Calculated properties

Task: estimate the DFT-r2SCAN result for defect complex of an oxygen vacancy and an added fluorine atom near the a-Al2O3/a-SiO2 heterointerface (a-SiO2 side of interface 1, d = 1.7 Å) (remark: one site in one model; includes a wider rearrangement of the stack; the same calculation in HSE06 missed its lab check).
Answer: Fermi level above the amorphous Al2O3 VBM at which charge states +1 and -1 have equal formation energy 3.74 eV

Q: What does DFT-HSE06 give for V_In near the Al2O3/In-terminated InP(001) interface (depth 0.2 Å into InP from interface 1 (top cation-terminated InP(001)/Al2O3 interface), bonded to 3 O and 2 P) (remark: one site in one model; one charge is only metastable; the defect moves or rebonds away from this site; includes a wider rearrangement of the stack; this method missed its lab check)?
A: The Fermi level above the amorphous Al2O3 VBM at which charge states +1 and 0 have equal formation energy is 4.97 eV and the CTL (+1/0) depth below the a-Al2O3 CBM is 0.47 eV.

Q: What does DFT-HSE06 give for interstitial H near the interface of Al2O3 on cation-terminated In0.5Ga0.5As(001) (0.1 Å into the amorphous Al2O3 from interface 1, the upper cation-terminated (001) face of In0.5Ga0.5As against Al2O3, bonded to 1 O at charge +1, bonded to 1 O at charge -1) (remark: one site in one model; one charge is only metastable; the H stays a proton, with its electrons on the stack's own atoms; its depth differs with its charge; this method missed its lab check)?
A: The Fermi level above the amorphous Al2O3 VBM at which charge states +1 and -1 have equal formation energy is 3.42 eV and the CTL (+1/-1) depth below the a-Al2O3 CBM is 2.01 eV.

Task: estimate the DFT-HSE06 result for interstitial oxygen close to the interface between Al2O3 and Al0.25Ga0.75N(0001) (0.5 Å into the Al0.25Ga0.75N from interface 1, the Ga face, (0001), of Al0.25Ga0.75N against Al2O3, bonded to 1 Al + 3 Ga at charge +2, bonded to 1 Al + 2 Ga at charge -2) (remark: one site in one model; includes a wider rearrangement of the stack; the defect moves or rebonds away from this site; this method missed its lab check).
Answer: Fermi level above the amorphous Al2O3 VBM at which charge states +1 and 0 have equal formation energy 1.53 eV and CTL (+1/0) depth below the a-Al2O3 CBM 3.91 eV

Q: What does DFT-HSE06 give for interstitial H near the interface of amorphous Al2O3 on β-Ga2O3(-201) (0.2 Å into the β-Ga2O3 from interface 1, bonded to 1 O at charge +1, bonded to 3 Al at charge -1) (remark: one site in one model; one charge is only metastable; this method missed its lab check)?
A: The Fermi level above the amorphous Al2O3 VBM at which charge states +1 and -1 have equal formation energy is 3.65 eV and the CTL (+1/-1) depth below the a-Al2O3 CBM is 1.78 eV.